Calculated properties

[HSE06 ΔSCF on r2SCAN geometries] amorphous In-Ga-Zn oxide (In:Ga:Zn = 2:1:3), In atom (with a share of the trapped electrons; neighbours O at 2.09, 2.14, 2.16 and 2.54 Å; nearest metal Zn at 2.52 Å; 1.72 Å from the defect) at an O vacancy (charge 0; the missing O was bonded to 3 In and 1 Zn; nearest metals In at 1.7 Å, Zn at 1.9 Å, In at 2.5 Å, In at 2.6 Å and In at 3.2 Å) (remark: not checked against measurements; a learned potential made the glass; includes a lasting rearrangement of the glass): E_B(In 3d) − ⟨E_B(In 3d, defect-free film)⟩ = -0.69 eV